Mg5SeS2Te2 in Imm2 | HSE06 (remark: doubtful: it includes the strain energy of another functional's geometry) | energy of mixing from Mg5Se3Te2 and Mg5S3Te2 in the Imm2 structure: 1.174 meV/atom